DFT results

tetragonal Ba4K2Si2O9 [I4/m] | r²SCAN | magnetic moment per atom 0.00 μB/atom
monoclinic UNa2F6 [C2/m] | r2SCAN+U (remark: the magnetic order is undecided) | magnetic moment per atom 0.22 μB/atom
hexagonal Ga2BaO4 [P6322] | PBE | magnetic moment per atom 0.00 μB/atom
tetragonal Ag4Mg2SmNd [P4/mmm] | PBE (remark: 4f moments left out) | magnetic moment per atom 0.00 μB/atom
hexagonal Pt2TcLi [P-6m2] | r²SCAN | magnetic moment per atom 0.00 μB/atom
triclinic KH3PO4F [P1] | r2SCAN+rVV10 | magnetic moment per atom 0.00 μB/atom
orthorhombic PdSr2O3 [Immm] | r²SCAN | magnetic moment per atom 0.00 μB/atom
tetragonal Nb4TaSi3 [I4/mcm] | PBE | magnetic moment per atom 0.00 μB/atom
tetragonal Fe2Ba4S4I5 [I4/m] | r2SCAN+rVV10 | magnetic moment per atom 0.00 μB/atom
rhombohedral Sr2NH [R-3m] | r2SCANh | magnetic moment per atom 0.00 μB/atom
monoclinic ScHoNa2O4 [P2/m] | optB86b-vdW (remark: 4f moments left out) | magnetic moment per atom 0.00 μB/atom
monoclinic Bi5Y3Se12 [Pm] | r²SCAN | magnetic moment per atom 0.00 μB/atom
orthorhombic AgLi3O2 [Ibam] | r2SCANh | magnetic moment per atom 0.00 μB/atom
Ta3IrB3 [Cmcm] | PBE | magnetic moment per atom 0.00 μB/atom
TiNbSn [P63/mmc] | r²SCAN | magnetic moment per atom 0.30 μB/atom
tetragonal CoFeLaB2 [I-4m2] | r²SCAN | magnetic moment per atom 0.00 μB/atom